amorphous-phase InGaZnO4, O atom (bonded to 2 In, 1 Ga and 1 Zn at 1.89 to 2.19 Å), quenched, defect-free, sample ID 1 by HSE06 on r2SCAN geometries (remark: such values missed their lab check; a learned potential made the glass) -> ¹⁷O C_Q 2.67 MHz
non-crystalline In–Ga–Zn oxide with [In]:[Ga]:[Zn] = 5:1:6, O atom (bonded to 1 In and 2 Zn; 2.84 Å from the defect) at an O vacancy (charge 0; the missing O was bonded to 4 In; nearest metals In at 1.5 Å, In at 2.1 Å, In at 2.2 Å, In at 2.6 Å and Zn at 3.7 Å) by HSE06 on r2SCAN geometries (remark: such values missed their lab check; a learned potential made the glass) -> ¹⁷O C_Q -6.01 MHz
non-crystalline In–Ga–Zn oxide with [In]:[Ga]:[Zn] = 2:1:3, O atom (bonded to 2 In and 1 Zn; 1.65 Å from the defect) at interstitial H (charge +1; as a hydroxyl; nearest metals Zn at 2.5 Å, In at 2.7 Å, In at 2.7 Å, In at 2.7 Å and Zn at 2.9 Å) by LAK on r2SCAN geometries (remark: such values missed their lab check; a learned potential made the glass; includes a lasting rearrangement of the glass) -> ¹⁷O C_Q -3.71 MHz
amorphous In-Ga-Zn oxide (In:Ga:Zn = 1:1:2), O atom (bonded to 3 In and 1 Zn; to 2 In and 1 Zn without the defect; 3.18 Å from the defect) at an O vacancy holding one H (charge -1; as H on metal; the missing O was bonded to 1 In, 1 Ga and 2 Zn; nearest metals Zn at 1.9 Å, Zn at 1.9 Å, In at 2.5 Å, Ga at 2.9 Å and In at 3.4 Å) by LAK on r2SCAN geometries (remark: such values missed their lab check; a learned potential made the glass; it may ionize in a larger cell; metals trap two of the electrons, and in HSE06 such forms are almost never as stable as charge +1; includes a lasting rearrangement of the glass) -> ¹⁷O C_Q 1.31 MHz